According to DFT (PBEsol), BiAlPAs in R3m, No. 160 has a density of states N(E) averaged over approximately EF ± 0.2 eV of 0.294 states/eV per atom. According to DFT (PBEsol), TaMo7 in P4/mmm, No. 123 has a density of states N(E) averaged over approximately EF ± 0.2 eV of 0.527 states/eV per atom, a Hill shear modulus of 122.7 GPa, a Young's modulus E in the Hill approximation of 319.8 GPa, a C11 of 428.4 GPa, a C12 of 216.8 GPa and a C13 of 170.0 GPa. At the r2SCAN meta-GGA level, LaYS2 in P4/mmm shows a density of states N(E) averaged over approximately EF ± 0.2 eV of 0.533 states/eV per atom, an average Fermi velocity of 6.989 10⁵ m/s, an intraband plasma frequency ωp (isotropic average) of 6.131 eV, a ħω_p,ab of 6.110 eV, a Drude plasma energy ħω_p along the c axis of 6.174 eV and a ρ0λ averaged over transport directions of 10.73 10⁻¹⁶ Ω m². According to HSE06 hybrid DFT, Ti2AuB2 in Cmmm, No. 65 has a density of states N(E) averaged over approximately EF ± 0.2 eV of 0.258 states/eV per atom. At the LAK level, SrPdP in P-6m2 shows a density of states N(E) averaged over approximately EF ± 0.2 eV of 0.404 states/eV per atom and an average Fermi velocity of 6.654 10⁵ m/s. At the BLYP level, W2RuN in P-6m2, No. 187 shows a density of states N(E) averaged over approximately EF ± 0.2 eV of 0.594 states/eV per atom and an average Fermi velocity of 3.632 10⁵ m/s. At the r2SCAN+SOC level, ZrV2CuN in P4/mmm, No. 123 (on the lattice of ZrTi2CuN) shows a density of states N(E) averaged over approximately EF ± 0.2 eV of 0.711 states/eV per atom. At the SCAN+rVV10 level, AgPt7Ge2 in Cm, No. 8 (remark: doubtful) shows a density of states N(E) averaged over approximately EF ± 0.2 eV of 0.472 states/eV per atom. According to DFT (PBEsol), ordered Zr2.5Ti0.5Sn in I4/mmm, No. 139 has a density of states N(E) averaged over approximately EF ± 0.2 eV of 1.220 states/eV per atom. At the DFT (PBEsol) level, CuHfN2 in P3m1, No. 156 shows a density of states N(E) averaged over approximately EF ± 0.2 eV of 0.868 states/eV per atom, an average Fermi velocity of 2.602 10⁵ m/s, a Hill shear modulus of 74.30 GPa, a Young's modulus E in the Hill approximation of 198.8 GPa, a C11 of 347.3 GPa and a C12 of 160.2 GPa. According to r2SCAN meta-GGA, Ba2Al4Si3As in P-4m2 has a density of states N(E) averaged over approximately EF ± 0.2 eV of 0.297 states/eV per atom. At the r2SCAN meta-GGA level, CaGa3Ge in Cm, No. 8 shows a density of states N(E) averaged over approximately EF ± 0.2 eV of 0.244 states/eV per atom, an intraband plasma frequency ωp (isotropic average) of 4.644 eV and a ρ0λ averaged over transport directions of 21.87 10⁻¹⁶ Ω m².